Calculations on CsCl-type CoSi (space group Pm-3m) (+2.25% shear strain between [001] and [110]) with HSE yield a calculated VBM–CBM gap of 0.0 eV.